CoAg [P$\bar{6}$m2], (11$\bar{2}$0) face, thickness t = 5.3 Å by WC => work function 4.18 eV
W$_{2}$MoGeSi$_{5}$ [Cm], (0 1 0) face, thickness t = 9.1 Å by r2SCAN meta-GGA => work function 4.29 eV
Ta [Im-3m], (111) surface, 3.8 Å film by DFT-LDA => work function 4.25 eV; vs experiment: work function 4 eV (bcc, single crystal, (111) face, thermionic emission)
AgCuSn, (001) film, about 13 Å thick, with Pd for the outermost Sn by r2SCAN meta-GGA => work function 4.77 eV
nickel monosilicide, (001) film, ca. 9 Å thick by r2SCAN meta-GGA => work function 4.80 eV
Si$_{5}$C$_{3}$ [Cm], (0 1 0) face, thickness t = 4.8 Å by vdW-DF-C09 => work function 4.66 eV
IrPtAl$_{3}$ [P3m1], (11$\bar{2}$0) face, thickness t = 6.3 Å by WC => work function 4.86 eV
HfZrVSe6, sheet by DFT (PBE) => work function 5.51 eV
ZrSi2-type hafnium disilicide, (0 0 1) face, thickness t = 5.5 Å by DFT (PBE) => work function 4.45 eV; vs experiment: HfSi2 (Cmcm): work function 4.51 eV (298 K)
3R-MoSSe [R3m], sheet, N = 4 layers by DFT-LDA (remark: doubtful) => work function 3.89 eV
GeSb2Se4, Sn substituting for Sb (site 2 of 2) in a sheet, 1 in 8 by vdW-DF-cx (remark: doubtful) => work function 5.61 eV
Ta$_{2}$NbN$_{3}$ [P$\bar{6}$2c], (10$\bar{1}$0) face, thickness t = 4.5 Å by r2SCAN meta-GGA => work function 4.44 eV